CuAl2 (I4/mcm), free-standing 1.12 nm thick (101) film, 18 atomic layers, both faces Al-terminated and cut 0.34 Å above the next Cu layer, with 4.3 Cl atoms/nm² adsorbed in an ordered layer on the top face | r2SCAN (remark: not checked against measurements; for the clean film: partly reconstructed from the ideal cut) | adsorption energy per Cl atom (against ½ Cl2, negative if bound, without zero-point energy) -2.56 eV
niobium arsenide NbAs (I41md, #109), freestanding 0.69 nm (100) film, slab of 4 atomic layers, ordered Cl adlayer (2.4 atoms/nm²) on the top surface | r2SCAN (remark: not checked against measurements) | adsorption energy per Cl atom (against ½ Cl2, negative if bound, without zero-point energy) -3.98 eV